Simulation summary

With transition-state theory on rev-vdW-DF2//r2SCAN+rVV10 (no better than guessing on published processes), we obtain for the initial uptake of tricarbonyl(trimethylenemethane)ruthenium after the inhibitor aniline (100 Pa; a full layer wherever it stays) on clean TiN(100) versus amorphous SiO2 with a surface OH density of 4.1 per nm² (precursor at 10 Pa) (remark: this method missed its lab check on sticking probabilities; first steps on ideal surfaces, not a film's selectivity; one patch of a glass that a learned potential made; the reference surface relaxed to a lower form; the slab has a lower form; this approach missed its lab check on selectivity; uptake on TiN(100) is rough) a base-10 logarithm of the TiN(100)-to-SiO2 uptake rate ratio at 150 °C of -53.3.

Calculations on the CN(ads) layer on HfSi(210) (Si-term., b < c < a) (1.07 nm² cell) with RPBE//rev-vdW-DF2 (remark: not checked against measurements; the surface itself rearranges) yield a ΔE_f per adsorbate at θ = 6.5 nm⁻² (ref. CH4(g), NH3(g), H2(g)) of 2.90 eV.

With r2SCAN+rVV10//rev-vdW-DF2, we obtain for Co/Si-terminated CoSi2(110) with adsorbed CH2NH2 (remark: the same calculation in rev-vdW-DF2 missed its lab check) a formation energy (gas-phase references: CH4, NH3, H2) of 0.15 eV.

With ωB97M-V//ωB97X-D3(BJ), we obtain for the gas-phase reaction NH3 + Si(OH)3(Si(OH)3) → SiH(OH)3 + Si(OH)3(NH2) (second reactant: a molecular model of an oxygen vacancy, which is an Si-Si bond; surface modeled: silica) (remark: not checked against measurements; another of the model's groups binds in the highest saddle, which may lie too low; one step's saddle wasn't found in DFT) a relative enthalpy ΔH of the singlet TS in step 1 of 2 at 298 K (separated reactants as zero) of 74.1 kJ/mol.

With r2SCAN-D4//ωB97X-D3(BJ), we obtain for gaseous GaH3(C2H4) (name: (ethylene)trihydridogallium) (remark: not checked against measurements) a VIE of 10.13 eV, an adiabatic ionization energy (AIE) including structural rearrangement of the cation of 7.78 eV, an adiabatic electron affinity (AEA) of 0.73 eV and a vertical detachment energy of the anion of 1.97 eV.

Calculations on WH2Cl3⁻ formation by electron attachment to gas-phase WH2Cl4 with loss of a neutral chlorine atom with ωB97M-V//ωB97X-D3(BJ) (remark: not checked against measurements) yield a 0 K thermochemical threshold energy of 0.17 eV.

Calculations on the reaction Al(CH3CH(CH2)CH3)2(dmap)* → Al(CH3CH(CH2)CH3)(dmap)* + CH3CH(CH2)CH3* on Al-terminated θ-CuAl2(001) (dmap: 1-dimethylamino-2-propoxide) with optB88-vdW//rev-vdW-DF2 (remark: the same calculation in rev-vdW-DF2 missed its lab check) yield an E_TS − E_IS, with the adsorbed reactant as initial state of 0.95 eV and a transition-state energy referenced to the vapour-phase reactant of -1.02 eV.

With r2SCAN+rVV10, we obtain for Hf0.5Zr0.5O2 (polar orthorhombic, Pca2_1) co-doped with Y on 6.25% and Ce on 3.12% of cation sites, with charge-compensating vacancies on 1.56% of the O sublattice (stress-free, one quasi-random Zr15Hf14Y2CeO63 cell) a mass density of 7.910 g/cm³ and an effective IR-active phonon frequency of 298 cm⁻¹.